Task: estimate the PET-OMat-S (machine-learned potential) result for MoPb$_3$O$_6$ [No. 148] (on the lattice of Ca3MoO6).
Answer: minimum optical phonon frequency ω$_{min}$ at the Γ point (imaginary modes negative) 57.05 cm⁻¹

Q: What does rVV10 give for V$_2$WS$_6$ [No. 148]?
A: The minimum optical phonon frequency ω$_{min}$ at the Γ point (imaginary modes negative) is 25.85 cm⁻¹.

Task: estimate the DFT-PBEsol result for ordered In$_{0.5}$Al$_{0.5}$BP$_2$ [No. 25] (at 2.5 GPa).
Answer: minimum optical phonon frequency ω$_{min}$ at the Γ point (imaginary modes negative) 78.08 cm⁻¹

Task: estimate the DFT-r2SCAN result for MgPb$_4$Se$_5$ [No. 166].
Answer: minimum optical phonon frequency ω$_{min}$ at the Γ point (imaginary modes negative) 31.27 cm⁻¹